Computed values

rhombohedral Hf2N4NbZr [R-3m] | r2SCAN meta-GGA | DOS near E_F (about ±0.2 eV): 0.333 states/eV per atom
monoclinic HfS3 [P2_1/m], Ru-on-S substitution (RuS) (site 2 of 3), 16.7% Ru | rev-vdW-DF2 (remark: doubtful: the cells may differ in a second way, such as a distortion that only some of them made, so their differences needn't come from the stated change) | total magnetic moment per cell: 0.066 μB | largest single-site spin moment (m_max): 0.046 μB
Al2Pt, (311) surface slab, about 7 Å thick | DFT (PBEsol) | work function: 4.53 eV
monoclinic ordered Sc0.875Al0.125N [P2/m], neutral Sc vacancy (VSc) (site 3 of 5), 32-atom cell | HSEsol | calculated largest spacing between adjacent energy levels near the Fermi level: 0.587 eV | calculated ε(lowest unoccupied) − ε(highest occupied): 0.000 eV | largest single-site spin moment (m_max): 0.458 μB
tetragonal Ba2PdPt3Zn4 [P-4m2], neutral Zn vacancy (VZn) (site 2 of 3), 30-atom cell, from the pure elements | r²SCAN+SOC (remark: doubtful: it includes the strain energy of another functional's geometry) | formation enthalpy: 1.43 eV
rhombohedral BiF6Mo [R-3] | HSE06 hybrid DFT | CBM effective mass: 0.79 m0
YRh2Zn4 [P42/mnm] | DFT-LDA | DOS near E_F (about ±0.4 eV): 0.437 states/eV per atom
orthorhombic Ag2Se [Pnma], (001) surface plane, 13.8 Å film | DFT-LDA | ionization potential: 5.47 eV